zinc-blende Si₀.₅Ge₀.₅(110) slab (F4̄3m, #216), 4.0 Å film with H-terminated surfaces by HSE06@PBE → IP 5.39 eV
B4 MgO(112̄0) slab, 13.2 Å thick film by DFT-PBEsol → IP 5.70 eV; vs experimental value: MgO (Fm-3m): ionisation energy = 6.7 eV (MIES)